intermetallic LiZn (space group Pm-3m, no. 221), (110) face, 17.2 Å thick film; DFT-PBEsol; surface energy: 0.63 J/m2
intermetallic FeCoNi (space group P2/m, no. 10), (001) face, 12.2 Å thick film; DFT-PBE; surface energy: 2.35 J/m2
ilmenite-type zinc metatitanate, (0001) face, 9.2 Å thick film; DFT-PBEsol; surface energy: 0.62 J/m2
cubic scandium nitride, (001) face, 20.3 Å thick film; DFT-r2SCAN; surface energy: 1.37 J/m2
intermetallic RhCuAl4 (space group I422, no. 97), (100) face, 5.9 Å thick film; DFT-PBEsol (remark: doubtful: it includes the strain energy of another functional's geometry); surface energy: 1.90 J/m2
Na2MnN2 (sodium manganese nitride) (space group P-3m1, no. 164), (11-20) face, 5.9 Å thick film; PET-OMat-S (machine-learned potential); surface energy: -0.05 J/m2
FeCoNi2B2 (iron cobalt nickel boride) (space group Fmm2, no. 42), (110) face, 7.3 Å thick film; DFT (LDA) (remark: doubtful: it includes the strain energy of another functional's geometry); surface energy: 3.06 J/m2
PbSnSSe (space group R3m, no. 160), (11-20) face, 8.4 Å thick film; MACE-MPA-0 (machine-learned potential); surface energy: 0.14 J/m2
ordered Sn0.5Ge0.5 (space group Fmmm, no. 69), (100) face, 8.2 Å thick film; DFT-PBE; surface energy: 0.43 J/m2
HfTaC2 (hafnium tantalum carbide) (space group R-3m, no. 166), (10-10) face, 5.6 Å thick film; optB88-vdW (remark: doubtful: it includes the strain energy of another functional's geometry); surface energy: 3.97 J/m2
SrPtGe3 (strontium platinum germanide) (space group I4mm, no. 107), (100) face, 9.0 Å thick film; DFT-r2SCAN (remark: doubtful: it includes the strain energy of another functional's geometry); surface energy: 0.77 J/m2
GaBP2 (space group P3m1, no. 156), (11-20) face, 7.0 Å thick film; PBE+D4 (remark: doubtful: it includes the strain energy of another functional's geometry); surface energy: 0.79 J/m2
rock-salt BaO (space group Fm-3m), (110) surface, 7.8 Å film; DFT-PBE (remark: doubtful: it includes the strain energy of another functional's geometry); surface energy: 0.59 J/m2
tetragonal cesium superoxide, (100) face, 8.9 Å thick film; DFT-r2SCAN (remark: doubtful: it includes the strain energy of another functional's geometry); surface energy: 0.23 J/m2
intermetallic PdZnAl4 (space group I422, no. 97), (100) face, 12.4 Å thick film; DFT-PBE; surface energy: 1.04 J/m2
Co2C (space group Pnnm), (001) surface, 7.1 Å film; RPBE (remark: doubtful: it includes the strain energy of another functional's geometry); surface energy: 3.09 J/m2